Calculated properties

1. a-InGaZnO4 (cooling rate 3 K/ps), O atom (bonded to 2 In, 1 Ga and 1 Zn; to 1 In, 1 Ga and 1 Zn without the defect; 3.04 Å from the defect) at an O vacancy holding one H (charge -1; as H on metal; the missing O was bonded to 2 In and 1 Zn; nearest metals Zn at 1.4 Å, Ga at 1.5 Å, In at 2.4 Å, Zn at 2.9 Å and Zn at 3.5 Å): r2SCAN (remark: not checked against measurements; a learned potential made the glass; metals trap two of the electrons, and in HSE06 such forms are almost never as stable as charge +1; without the cell's charged background, about 0.2 eV higher per unit of positive charge; with the core hole its sign may differ) initial-state ΔBE(O 1s) vs. the O mean in the defect-free film -0.14 eV, initial-state oxygen 1s core-electron binding energy minus that of the same atom without the defect 0.40 eV